B in place of Ge or Si at the interface of Si0.75Ge0.25 on Si(110), 0.6×10¹⁴ per cm² by r²SCAN (remark: the alloy is an ordered stand-in) -> interfacial segregation energy (Si bulk reference) -0.11 eV, E<sub>seg</sub> (relative to bulk Si<sub>0.75</sub>Ge<sub>0.25</sub>) 0.03 eV
Pd in place of Ti at the interface of TiSi(111) on Si(001), 1.12×10¹⁴ per cm² by HSE (remark: another sort of site lies lower; an idealized interface; the same calculation in r2SCAN failed its lab check) -> E<sub>seg</sub> (relative to bulk TiSi) -1.01 eV, ΔΦ<sub>Bn</sub> (doped − undoped) 0.04 eV
Pd in place of Mo at the interface of MoSi2(110) on Si(001), 1.12×10¹⁴ per cm² by HSE (remark: another sort of site lies lower; a nearly equal site gives another shift; an idealized interface; the same calculation in r2SCAN failed its lab check) -> E<sub>seg</sub> (relative to bulk MoSi<sub>2</sub>) -1.52 eV, ΔΦ<sub>Bn</sub> (doped − undoped) 0.05 eV
Cl as an interstitial at the interface of SiO2 on Si(110), graded model, 0.8×10¹⁴ per cm² by r²SCAN (remark: an idealized interface; this method failed its lab check) -> interfacial segregation energy (Si bulk reference) -3.12 eV, dopant-induced potential step at the SiO<sub>2</sub>/Si interface (positive when SiO<sub>2</sub> bands rise relative to Si) 0.13 eV